CaHfO [Pmmn] by DFT-r2SCAN (remark: the magnetic order is undecided) → maximum on-site magnetic moment 0.10 Bohr magnetons, magnetization 0.01 T, abs((N_↑ − N_↓)/(N_↑ + N_↓)) at E_F 8 %
Sn4As2Se [R-3m, rhombohedral], compare: mixture by BEEF-vdW (remark: relaxed again to a volume 9% larger than its try's) → E_f (BEEF-vdW) -0.154 eV atom⁻¹, BEEF-vdW ensemble standard deviation of the formation energy 0.049 eV atom⁻¹, ensemble error estimate for the energy with respect to the mixture of competing phases 3 meV/atom, fraction of ensemble samples in which its formation from the competing phases is energetically favourable 0.00 %
(0 0 1)-oriented CoNi3O4 surface [I4/mmm, tetragonal] by DFT-r2SCAN → specific surface energy 1.07 J m⁻²
V3Se5 [P2_1/m, monoclinic] by r²SCAN+rVV10 → D_calc 5.55 g/cm^3, energy relative to the most stable decomposition products 62 meV/atom, atomization energy per atom 4.44 eV atom⁻¹
ReSiO4 [C2/m, monoclinic] by DFT-HSE06 → net spin moment 0.00 μ_B/atom
FeBSe3 [Pmn2_1, orthorhombic] by r²SCAN+rVV10 → cell volume per atom 18.8 Å³/atom
Cu5Ag4O10 [P-1, triclinic] by DFT-r2SCAN → incompressibility 72 GPa
Ag2SiO3 [P2_12_12_1, orthorhombic], non-spin-polarized by DFT-r2SCAN → ΔE_f -1.58 eV atom⁻¹
Ni2ScSiB2 [Cmmm, orthorhombic] by DFT-r2SCAN → D_calc 5.58 g/cm^3, energy relative to the most stable decomposition products 275 meV/atom, atomization energy per atom 5.49 eV atom⁻¹, D(E_F) 0.48 per eV per atom
CsBaSi2NH6F22 [P1] by DFT-HSE06 → theoretical smallest valence-to-conduction band separation at the same k-point 6.91 eV
Mn3Cu4Te [Amm2] by DFT-r2SCAN → D_calc 7.75 g/cm^3, energy relative to the most stable decomposition products 235 meV/atom, atomization energy per atom 3.40 eV atom⁻¹, D(E_F) 0.23 per eV per atom
BaCoInO4 [P1] by r²SCAN+U (remark: the magnetic order is undecided) → maximum on-site magnetic moment 2.84 Bohr magnetons, magnetization 0.17 T